DFT results

Crystal & System & Method & Remark & Result \\
\hline
unsupported 5-cation-layer HfO$_2$ (100) slab cleaved from the centrosymmetric orthorhombic Pbcn phase & indexed on a 4.9 × 5.7 × 5.2 Å cell, bare & HSE06 on r2SCAN+rVV10 geometries & not checked against measurements; the k-mesh can miss a band edge & electron affinity (from the bulk band edge, mean of both faces) 2.40 eV \\
free-standing ZrO$_2$ slab (parent phase: tetragonal P42/nmc, orientation: (110), cation layers: 6) & indexed on a 3.6 × 3.6 × 5.2 Å cell, at +1.5% biaxial strain, bare, held to its symmetry & one-shot HSE06 on r2SCAN+rVV10 orbitals and geometries & not checked against measurements; keeps its phase only while its symmetry is held; the k-mesh can miss a band edge & electron affinity (from the bulk band edge, mean of both faces) 2.91 eV \\
a free-standing (101) film of 5 cation layers cut from tetragonal (P42/nmc) Hf0.5Zr0.5O2 & indexed on a 3.6 × 3.6 × 5.2 Å cell, Hf and Zr in alternate planes, with 1 × (O replaced by 2 F) on each face per 45 Å² cell & one-shot HSE06 on r2SCAN+rVV10 orbitals and geometries & not checked against measurements; the k-mesh can miss a band edge & electron affinity (from the bulk band edge, face with the higher vacuum level) 3.10 eV; electron affinity (from the bulk band edge, face with the lower vacuum level) 3.07 eV \\